DFT results

rev-vdW-DF2 gives HCOOH* → COOH* + H* on Rh(111) at an hfac precoverage of 1.3 nm⁻² (1.57 nm² cell, hfac: hexafluoroacetylacetonate) (remark: this method missed its lab check on clean surfaces' barriers) a reaction barrier measured from the adsorbed reactant of 0.46 eV and a reverse activation barrier from the separately adsorbed products of 1.08 eV.